Computed values

r2SCAN predicts that diffusion of the O interstitial or interstitialcy along the Σ5 (310)[001] symmetric tilt grain boundary in rock-salt TiN (remark: not checked against measurements) has an E_m along [001] of 2.82 eV, an E_m along [1-30] of 2.70 eV, an excess migration barrier over bulk for the easiest direction of 1.64 eV and a migration barrier in the easiest direction minus the bulk's, plus the segregation energy of -3.18 eV.
r2SCAN with HSE06 band edges predicts that fluorine in an interstitial position (Fᵢ) in ordered In₀.₂₅Al₀.₇₅As (space group #215) (an ordered alloy) (remark: a lower state may be missing) has a maximum stable charge state, q_max of 1 e and a q_min (lowest stable charge state) of -1 e.
optB86b-vdW gives a bilayer of GaSe-type GaInS2 (S-In-Ga-S from the bottom) on HfSe2 sliding from AbC AccA to AbC BaaB stacking (sites lettered from the bottom, anions in capitals, strained to a common lattice) (remark: not checked against measurements) a lattice const. of 3.726 angstrom, a change in the vacuum-to-vacuum electric potential difference, top minus bottom of -64.8 mV and a switchable out-of-plane polarization P_2D (half the absolute change in dipole per area) of 0.287 pC/m.
r2SCAN ΔSCF on HSE06 geometries predicts that an O atom (bonded to 1 Si at 1.60 Å and 1 Al at 1.67 Å with an angle of 140°; bonded to the added Al; 3.7 Å into the amorphous SiO2 from the interface) at a Si dangling bond (backed by three O) with Al in place of the Si (charge 0; 3.2 Å into the amorphous SiO2 from the interface) in a stack of Si(001)–SiO₂ interface (remark: atoms' shifts narrowly missed their lab check; one small model of the interface) has an O 1s core-level shift relative to the same atom in the defect-free structure of -0.36 eV.